Formula & Symmetry & Case & Theory & Result \\
\hline
orthorhombic Zr$_{3}$InN & Cmcm & carbon incorporated on the nitrogen sublattice (C$_{N}$), 1 of 6 replaced & HSEsol & DOS within ~0.4 eV of E$_{F}$ 0.425 states/eV per atom \\
hexagonal Mg$_{3}$Y$_{3}$IrPt$_{2}$ & P$\bar{6}$2m & - & MACE-MPA-0 (machine-learned potential) & lowest zone-center optical phonon frequency (negative if imaginary) 67.62 cm^-1 \\
orthorhombic Pd$_{7}$SnP$_{2}$ & Fmmm & - & PBEsol & DOS within ~0.4 eV of E$_{F}$ 0.429 states/eV per atom \\
monoclinic Ca$_{2}$ScAgTe$_{4}$ & P2/m & - & TPSS & E$_{form}$ -1.20 eV per atom \\